r2SCAN meta-GGA run on SnS-type monolayer of Si2SSe (Si and S above, Si and Se below), after relaxation of an initially polar structure (remark: not checked against measurements; the polarization's branch is taken from another method; another form is lower than the polar one) finished: in-plane 2D polarization = 622 pC/m, effective charge of a metal atom over its polar displacement = 3.9 e